Simulation summary

DD-RSH-CAM predicts that niobium substituting for lanthanum (Nb_La) in rhombohedral LaAlO₃ (R-3c, #167) has a shortest Nb–O separation, defect charge +2 of 1.98 Å, a Nb dopant offset from the lattice site at q = +2 of 0.59 Å, a shortest Nb–O separation, defect charge +1 of 2.04 Å, a Nb dopant offset from the lattice site at q = +1 of 0.83 Å, a shortest Nb–O separation, defect charge 0 of 2.09 Å and a Nb dopant offset from the lattice site at q = 0 of 0.79 Å. HSE gives niobium substituting for zirconium (Nb_Zr) in tetragonal ZrO₂ (remark: this charge state isn't settled) a shortest Nb–O separation, defect charge -3 of 2.11 Å and a Nb dopant offset from the lattice site at q = -3 of 0.47 Å.